Calculated properties

At the DFT (r2SCAN) level, V<sub>2</sub>InC in P6<sub>3</sub>/mmc shows a resistivity ρ at 300 K of 26.5 uOhm cm.
At the DFT (r2SCAN) level, Lu2ReIr3 in P63/mmc shows a resistivity ρ at 300 K of 43.2 uOhm cm.
In experiments on MoB (Cmcm), the resistivity is 25 μΩ cm (β, rhombic). At the DFT (r2SCAN) level, orthorhombic molybdenum monoboride shows a resistivity ρ at 300 K of 12.7 uOhm cm.